Calculated properties

When PtF2 in Immm is calculated with r2SCAN+rVV10, the atomic volume is 13 A^3/atom.

When cubic Ti4Re3Cu in Im-3m is calculated with r²SCAN, the formation energy from the elements is -0.4 eV per atom.